Task: estimate the r²SCAN result for a Ga atom (bonded to 5 O; 3.67 Å from the defect) at interstitial H (charge -1; as H on metal; nearest metals Zn at 1.6 Å, Ga at 2.0 Å, Zn at 2.2 Å, Zn at 2.8 Å and Ga at 2.9 Å) in amorphous InGaZnO4 (cooled at 3 K/ps) (remark: such values missed their lab check; a learned potential made the glass; usually not the lowest form at this charge).
Answer: nuclear quadrupole coupling constant C_Q of ⁷¹Ga 28.1 MHz and electric field gradient asymmetry parameter 0.11

Task: estimate the HSE06 on r2SCAN geometries result for a Ga atom (bonded to 4 O; 3.65 Å from the defect) at an O vacancy holding two H (charge 0; as two H on metals; the missing O was bonded to 4 Ga; nearest metals Ga at 1.8 Å, Ga at 2.1 Å, Ga at 2.2 Å, Ga at 2.3 Å and Ga at 3.2 Å) in amorphous Ga2O3 (remark: such values missed their lab check; a learned potential made the glass).
Answer: nuclear quadrupole coupling constant C_Q of ⁷¹Ga -19.5 MHz

Task: estimate the HSE06 on r2SCAN geometries result for a Ga atom (bonded to 5 O; 3.57 Å from the defect) at interstitial H (charge -1; as a hydroxyl; nearest metals Ga at 2.2 Å, Zn at 2.2 Å, Ga at 2.5 Å, Zn at 2.6 Å and In at 3.1 Å) in amorphous multicomponent oxide with In, Ga and Zn cations in a mole ratio of 4:2:3 (remark: such values missed their lab check; a learned potential made the glass; metals trap two of the electrons, and in HSE06 such forms are almost never as stable as charge +1; includes a lasting rearrangement of the glass).
Answer: nuclear quadrupole coupling constant C_Q of ⁷¹Ga -11.8 MHz

Task: estimate the LAK on r2SCAN geometries result for a Ga atom (bonded to 4 O; 3.56 Å from the defect) at an O vacancy holding one H (charge -1; as H on metal; the missing O was bonded to 2 In and 1 Ga; nearest metals In at 2.0 Å, In at 2.3 Å, Ga at 2.4 Å, Ga at 3.0 Å and Zn at 3.5 Å) in amorphous multicomponent oxide with In, Ga and Zn cations in a mole ratio of 3:1:2 (remark: such values missed their lab check; a learned potential made the glass; metals trap two of the electrons, and in HSE06 such forms are almost never as stable as charge +1).
Answer: nuclear quadrupole coupling constant C_Q of ⁷¹Ga 22.4 MHz

Q: What does r²SCAN give for a Ga atom (bonded to 4 O; 2.93 Å from the defect) at interstitial H (charge -1; as a hydroxyl; nearest metals In at 2.6 Å, In at 2.8 Å, Ga at 2.9 Å, Ga at 3.0 Å and Ga at 3.4 Å) in a-InGaO (In:Ga = 1:2) (remark: such values missed their lab check; a learned potential made the glass; metals trap two of the electrons, and in HSE06 such forms are almost never as stable as charge +1)?
A: The nuclear quadrupole coupling constant C_Q of ⁷¹Ga is 15.3 MHz and the electric field gradient asymmetry parameter is 0.45.

Q: What does LAK on r2SCAN geometries give for a Ga atom (bonded to 4 O; 3.19 Å from the defect) at interstitial H (charge -1; as H on metal; nearest metals Zn at 1.6 Å, Zn at 1.7 Å, Zn at 2.9 Å, Ga at 3.2 Å and In at 3.5 Å) in amorphous In-Ga-Zn oxide (In:Ga:Zn = 1:1:4) (remark: such values missed their lab check; a learned potential made the glass; usually not the lowest form at this charge; includes a lasting rearrangement of the glass)?
A: The nuclear quadrupole coupling constant C_Q of ⁷¹Ga is 19.5 MHz.

Q: What does r²SCAN give for a Ga atom (bonded to 5 O; 3.45 Å from the defect) at interstitial H (charge -1; as H on metal; nearest metals Ga at 1.7 Å, In at 2.0 Å, Ga at 2.7 Å, In at 3.3 Å and In at 3.3 Å) in amorphous In-Ga oxide (In:Ga = 1:1) (remark: such values missed their lab check; a learned potential made the glass; usually not the lowest form at this charge)?
A: The nuclear quadrupole coupling constant C_Q of ⁷¹Ga is -18.2 MHz and the electric field gradient asymmetry parameter is 0.58.

Task: estimate the r2SCAN with semicore states result for a Ga atom (bonded to 5 O at 1.84 to 2.05 Å) in amorphous multicomponent oxide with In, Ga and Zn cations in a mole ratio of 2:2:1 (defect-free, quenched sample 7) (remark: such values missed their lab check; a learned potential made the glass).
Answer: nuclear quadrupole coupling constant C_Q of ⁷¹Ga -8.3 MHz

Task: estimate the r²SCAN result for a Ga atom (bonded to 4 O; 3.49 Å from the defect) at interstitial H (charge -1; as H on metal; nearest metals Ga at 1.7 Å, In at 2.0 Å, Ga at 3.1 Å, Ga at 3.2 Å and Ga at 3.2 Å) in a-InGaO (In:Ga = 1:5) (remark: such values missed their lab check; a learned potential made the glass; usually not the lowest form at this charge; includes a lasting rearrangement of the glass).
Answer: nuclear quadrupole coupling constant C_Q of ⁷¹Ga 27.7 MHz and electric field gradient asymmetry parameter 0.28

Q: What does HSE06 on r2SCAN geometries give for a Ga atom (with a share of the trapped electrons; neighbours O at 1.89, 1.95 and 2.02 Å; nearest metal Zn at 2.52 Å; 1.55 Å from the defect) at an O vacancy (charge 0; the missing O was bonded to 1 Ga and 3 Zn; nearest metals Zn at 1.5 Å, Ga at 1.5 Å, Zn at 2.0 Å, Zn at 2.3 Å and Zn at 3.4 Å) in amorphous In-Ga-Zn oxide (In:Ga:Zn = 1:3:6) (remark: such values missed their lab check; a learned potential made the glass)?
A: The nuclear quadrupole coupling constant C_Q of ⁷¹Ga is -19.2 MHz and the electric field gradient asymmetry parameter is 0.36.

Task: estimate the r²SCAN result for a Ga atom (bonded to 4 O; 3.01 Å from the defect) at an O vacancy holding two H (charge 0; as two H on metals; the missing O was bonded to 2 Ga and 1 Zn; nearest metals Ga at 1.9 Å, Ga at 2.0 Å, Zn at 2.2 Å, Ga at 3.1 Å and Ga at 3.2 Å) in amorphous In-Ga-Zn oxide (In:Ga:Zn = 1:3:2) (remark: such values missed their lab check; a learned potential made the glass).
Answer: nuclear quadrupole coupling constant C_Q of ⁷¹Ga -18.4 MHz and electric field gradient asymmetry parameter 0.13

Task: estimate the LAK on r2SCAN geometries result for a Ga atom (bonded to 4 O; to 5 O without the defect; 2.35 Å from the defect) at an O vacancy (charge 0; the missing O was bonded to 2 In and 1 Ga; nearest metals In at 1.7 Å, In at 1.8 Å, Ga at 2.4 Å, In at 3.0 Å and Ga at 3.4 Å) in amorphous multicomponent oxide with In, Ga and Zn cations in a mole ratio of 3:2:1 (remark: such values missed their lab check; a learned potential made the glass).
Answer: nuclear quadrupole coupling constant C_Q of ⁷¹Ga -12.5 MHz